Relaxed structures from a DFT study of the reaction GeH3C4H9(g) → GeH2C4H9* + H* (dissociative adsorption; GeH2C4H9 goes to the Ge adatom and H to the Ge rest atom) at an adatom and the nearest rest atom (bare Ge and bare Ge) on clean Ge(111)-2×2 with adatoms

They can include metastable forms and reference structures, such as a clean host or a free molecule. Learned potentials proposed many of the starting structures, and made any amorphous part.

A slab (C4Ge100H24), relaxed in r2SCAN+rVV10 with the first 36 atoms held:
128
Lattice="13.8573 0 0 6.9286 12.0007 0 0 0 32.5" pbc="T T F"
H 0 0 6
H 6.929 0 6
H 3.464 2 6
H 10.393 2 6
H 6.929 4 6
H 13.857 4 6
H 3.464 6 6
H 10.393 6 6
H 6.929 8.001 6
H 13.857 8.001 6
H 10.393 10.001 6
H 17.322 10.001 6
Ge 0 0 7.54
Ge 6.929 0 7.54
Ge 3.464 2 7.54
Ge 10.393 2 7.54
Ge 6.929 4 7.54
Ge 13.857 4 7.54
Ge 3.464 6 7.54
Ge 10.393 6 7.54
Ge 6.929 8.001 7.54
Ge 13.857 8.001 7.54
Ge 10.393 10.001 7.54
Ge 17.322 10.001 7.54
Ge 2.309 0 8.357
Ge 9.238 0 8.357
Ge 5.774 2 8.357
Ge 12.703 2 8.357
Ge 2.309 4 8.357
Ge 9.238 4 8.357
Ge 5.774 6 8.357
Ge 12.703 6 8.357
Ge 9.238 8.001 8.357
Ge 16.167 8.001 8.357
Ge 5.774 10.001 8.357
Ge 12.703 10.001 8.357
Ge 2.303 0 10.806
Ge 5.771 1.996 10.758
Ge 12.705 2.002 10.809
Ge 9.235 4.011 10.809
Ge 16.159 3.995 10.809
Ge 5.783 6.003 10.81
Ge 12.701 6.003 10.76
Ge 9.239 8.002 10.806
Ge 16.167 8.003 10.808
Ge 5.778 10 10.76
Ge 12.705 9.995 10.807
Ge 16.165 11.991 10.809
Ge 4.631 0.019 11.59
Ge 8.061 1.999 11.589
Ge 4.631 3.979 11.59
Ge 11.56 4.024 11.604
Ge 14.987 6.001 11.602
Ge 4.633 8.021 11.604
Ge 11.561 7.974 11.607
Ge 8.055 9.998 11.608
Ge 18.49 11.978 11.6
Ge 1.152 1.995 11.656
Ge 8.088 6.008 11.661
Ge 15.011 9.994 11.656
Ge 4.632 0.024 14.028
Ge 8.011 1.989 14.043
Ge 4.646 3.932 14.043
Ge 11.575 7.948 14.049
Ge 8.026 9.997 14.05
Ge 14.985 1.993 14.127
Ge 11.583 4.088 14.062
Ge 8.103 6.034 14.135
Ge 14.919 6.013 14.059
Ge 4.676 8.075 14.062
Ge 15.02 9.972 14.126
Ge 18.533 11.925 14.055
Ge 10.406 1.997 14.479
Ge 17.316 6.008 14.481
Ge 10.385 9.983 14.593
Ge 3.443 1.979 14.942
Ge 6.942 4.021 14.93
Ge 13.851 11.969 14.937
Ge 13.862 3.994 14.999
Ge 10.391 6.015 15.034
Ge 6.942 8.004 15.032
Ge 13.845 8.009 15.023
Ge 17.315 10.001 14.999
Ge 6.943 11.993 15.018
Ge 10.422 2.033 16.878
Ge 17.318 6.044 16.882
Ge 10.399 10.011 16.949
Ge 3.367 1.944 17.445
Ge 6.961 4.065 17.435
Ge 13.857 11.883 17.441
Ge 13.764 4.161 17.506
Ge 10.541 6.106 17.545
Ge 13.735 7.914 17.532
Ge 6.943 8.18 17.541
Ge 17.51 10.005 17.506
Ge 6.904 11.854 17.523
Ge 5.768 1.981 17.821
Ge 9.342 0.109 18.046
Ge 12.632 1.99 18.018
Ge 16.191 7.94 18.019
Ge 9.375 3.944 18.079
Ge 16.21 4.144 18.052
Ge 5.649 6.091 18.07
Ge 9.35 8.196 18.269
Ge 12.479 9.958 18.271
Ge 9.304 11.786 18.255
Ge 12.706 6.016 18.752
Ge 5.79 10.009 18.752
Ge 10.431 1.997 19.493
Ge 17.299 6.044 19.495
H 5.883 1.893 19.658
Ge 10.378 10.009 19.993
H 7.107 4.097 20.491
H 3.703 1.564 20.804
Ge 5.172 1.827 21.102
H 4.8 4.253 21.486
C 6.966 4.1 21.581
H 6.346 6.185 21.597
H 5.841 0.615 21.738
H 8.024 2.201 21.804
H 8.084 5.946 21.811
C 5.56 3.57 21.878
H 9.037 3.629 22.006
C 7.099 5.543 22.06
C 8.044 3.22 22.202
H 5.4 3.494 22.96
H 6.976 5.602 23.145
H 7.914 3.158 23.287

A slab (C4Ge100H24), relaxed in r2SCAN+rVV10 with the first 36 atoms held:
128
Lattice="13.8573 0 0 6.9286 12.0007 0 0 0 32.5" pbc="T T F"
H 0 0 6
H 6.929 0 6
H 3.464 2 6
H 10.393 2 6
H 6.929 4 6
H 13.857 4 6
H 3.464 6 6
H 10.393 6 6
H 6.929 8.001 6
H 13.857 8.001 6
H 10.393 10.001 6
H 17.322 10.001 6
Ge 0 0 7.54
Ge 6.929 0 7.54
Ge 3.464 2 7.54
Ge 10.393 2 7.54
Ge 6.929 4 7.54
Ge 13.857 4 7.54
Ge 3.464 6 7.54
Ge 10.393 6 7.54
Ge 6.929 8.001 7.54
Ge 13.857 8.001 7.54
Ge 10.393 10.001 7.54
Ge 17.322 10.001 7.54
Ge 2.309 0 8.357
Ge 9.238 0 8.357
Ge 5.774 2 8.357
Ge 12.703 2 8.357
Ge 2.309 4 8.357
Ge 9.238 4 8.357
Ge 5.774 6 8.357
Ge 12.703 6 8.357
Ge 9.238 8.001 8.357
Ge 16.167 8.001 8.357
Ge 5.774 10.001 8.357
Ge 12.703 10.001 8.357
Ge 2.308 0.009 10.807
Ge 5.778 2 10.76
Ge 12.713 2 10.807
Ge 2.308 3.994 10.807
Ge 9.236 4.008 10.807
Ge 5.785 6.001 10.807
Ge 12.705 6.001 10.759
Ge 9.237 7.994 10.807
Ge 16.164 8.01 10.808
Ge 5.777 10.001 10.76
Ge 12.714 10.001 10.808
Ge 16.165 11.994 10.808
Ge 4.635 0.019 11.596
Ge 8.064 1.999 11.598
Ge 4.635 3.979 11.593
Ge 11.562 4.02 11.594
Ge 14.992 6.001 11.595
Ge 4.634 8.021 11.595
Ge 11.563 7.98 11.596
Ge 8.064 10.001 11.595
Ge 18.491 11.98 11.597
Ge 1.157 2 11.667
Ge 8.087 6.001 11.668
Ge 15.015 10.001 11.672
Ge 4.665 0.073 14.048
Ge 8.002 2.001 14.05
Ge 4.667 3.924 14.042
Ge 11.593 4.076 14.044
Ge 14.93 6.003 14.046
Ge 11.595 7.927 14.047
Ge 4.663 8.074 14.046
Ge 8.001 10.003 14.046
Ge 18.522 11.927 14.048
Ge 1.156 2.003 14.141
Ge 8.088 6.003 14.142
Ge 15.014 10.004 14.15
Ge 10.399 2.001 14.475
Ge 3.47 5.995 14.471
Ge 10.396 9.998 14.475
Ge 0.008 0.009 15
Ge 3.459 1.999 14.995
Ge 6.938 4.009 14.997
Ge 13.863 3.996 14.999
Ge 10.39 6.001 15.002
Ge 6.935 7.994 14.998
Ge 13.866 8.008 15.004
Ge 17.318 10 15.005
Ge 13.863 11.996 15.012
Ge 10.388 2.018 16.865
Ge 17.313 6.021 16.86
Ge 10.393 10.015 16.867
Ge 6.843 0.153 17.519
Ge 3.633 2.011 17.493
Ge 6.839 3.865 17.497
Ge 13.771 4.15 17.502
Ge 10.562 6.008 17.504
Ge 13.772 7.862 17.506
Ge 6.846 8.151 17.499
Ge 17.492 10.009 17.507
Ge 20.702 11.866 17.501
Ge 9.296 0.102 18.022
Ge 12.595 2.005 18.028
Ge 9.285 3.919 18.03
Ge 16.218 4.097 18.014
Ge 5.665 6.008 18.021
Ge 16.219 7.916 18.034
Ge 9.293 8.098 18.024
Ge 12.598 10.004 18.035
Ge 9.293 11.92 18.027
Ge 5.767 2.017 18.761
Ge 12.704 6.004 18.761
Ge 5.784 10.006 18.754
Ge 10.389 2.001 19.462
Ge 17.318 5.997 19.451
Ge 10.395 10.003 19.46
H 15.69 10.211 20.415
H 17.729 8.726 21.11
H 12.828 11.504 21.196
H 7.877 0.98 21.318
H 17.87 11.274 21.269
H 14.709 9.241 21.503
C 15.342 10.133 21.453
Ge 14.203 11.678 21.84
C 17.301 8.701 22.118
H 16.644 7.831 22.185
C 17.482 11.19 22.29
C 16.54 9.994 22.397
H 10.054 0.129 22.54
H 18.124 8.564 22.823
H 18.337 11.078 22.96
H 16.156 9.949 23.424
H 14.024 11.801 23.354

A slab (C4Ge100H24), relaxed in r2SCAN+rVV10 with the first 36 atoms held:
128
Lattice="13.8573 0 0 6.9286 12.0007 0 0 0 32.5" pbc="T T F"
H 0 0 6
H 6.929 0 6
H 3.464 2 6
H 10.393 2 6
H 6.929 4 6
H 13.857 4 6
H 3.464 6 6
H 10.393 6 6
H 6.929 8.001 6
H 13.857 8.001 6
H 10.393 10.001 6
H 17.322 10.001 6
Ge 0 0 7.54
Ge 6.929 0 7.54
Ge 3.464 2 7.54
Ge 10.393 2 7.54
Ge 6.929 4 7.54
Ge 13.857 4 7.54
Ge 3.464 6 7.54
Ge 10.393 6 7.54
Ge 6.929 8.001 7.54
Ge 13.857 8.001 7.54
Ge 10.393 10.001 7.54
Ge 17.322 10.001 7.54
Ge 2.309 0 8.357
Ge 9.238 0 8.357
Ge 5.774 2 8.357
Ge 12.703 2 8.357
Ge 2.309 4 8.357
Ge 9.238 4 8.357
Ge 5.774 6 8.357
Ge 12.703 6 8.357
Ge 9.238 8.001 8.357
Ge 16.167 8.001 8.357
Ge 5.774 10.001 8.357
Ge 12.703 10.001 8.357
Ge 2.304 0.009 10.807
Ge 5.774 2.001 10.76
Ge 12.711 2.001 10.808
Ge 2.305 3.993 10.808
Ge 9.234 4.009 10.807
Ge 5.783 6.001 10.808
Ge 12.703 6.001 10.76
Ge 9.234 7.994 10.807
Ge 16.162 8.008 10.807
Ge 5.773 10.001 10.76
Ge 12.711 10.001 10.808
Ge 16.162 11.994 10.808
Ge 4.63 0.02 11.596
Ge 8.061 2 11.595
Ge 4.631 3.98 11.597
Ge 11.56 4.021 11.595
Ge 14.99 6 11.596
Ge 4.631 8.02 11.597
Ge 11.56 7.98 11.595
Ge 8.06 10.001 11.595
Ge 18.488 11.981 11.596
Ge 1.155 2 11.67
Ge 8.084 6.001 11.669
Ge 15.013 10 11.668
Ge 4.66 0.075 14.046
Ge 7.999 2.002 14.046
Ge 4.662 3.926 14.048
Ge 11.591 4.077 14.045
Ge 14.928 6.001 14.047
Ge 11.591 7.926 14.046
Ge 18.518 8.075 14.048
Ge 7.996 10.002 14.046
Ge 18.519 11.927 14.047
Ge 15.011 2.003 14.145
Ge 8.083 6.004 14.144
Ge 15.012 10.001 14.142
Ge 10.395 2 14.472
Ge 3.466 5.998 14.479
Ge 10.393 9.998 14.471
Ge 0.004 0.007 15.003
Ge 3.456 2 15.002
Ge 6.934 4.009 15
Ge 13.861 3.996 15.004
Ge 10.385 6.001 15.003
Ge 6.931 7.995 15.003
Ge 13.862 8.007 15
Ge 17.314 10 15.002
Ge 13.861 11.994 14.997
Ge 10.387 2.026 16.863
Ge 17.31 6.022 16.871
Ge 10.372 10.018 16.862
Ge 6.842 0.148 17.497
Ge 3.628 2.01 17.504
Ge 6.839 3.864 17.501
Ge 13.771 4.154 17.508
Ge 10.558 6.012 17.505
Ge 13.767 7.863 17.501
Ge 6.839 8.152 17.506
Ge 17.487 10.012 17.503
Ge 20.694 11.863 17.505
Ge 9.292 0.105 18.01
Ge 12.594 2.008 18.024
Ge 9.284 3.922 18.035
Ge 16.218 4.1 18.029
Ge 5.663 6.006 18.029
Ge 16.212 7.924 18.037
Ge 9.285 8.099 18.026
Ge 12.586 10.004 18.005
Ge 9.284 11.92 18.036
Ge 5.774 2.004 18.749
Ge 12.7 6.01 18.763
Ge 19.627 10.006 18.763
Ge 10.392 2.002 19.456
Ge 17.319 6.005 19.465
Ge 10.395 10 19.456
H 15.123 10.404 20.198
H 14.138 9.085 20.853
H 12.882 11.236 20.903
H 7.891 0.749 21.044
C 14.636 10.027 21.103
C 13.648 11.046 21.668
H 15.422 9.807 21.832
C 7.415 0.377 21.956
H 4.81 1.587 22.061
H 6.729 3.162 22.177
Ge 6.222 1.788 22.611
H 8.21 0.236 22.696
H 12.467 9.526 22.672
C 12.951 10.479 22.901
H 12.187 11.157 23.287
H 13.675 10.3 23.702
H 6.144 1.767 24.139
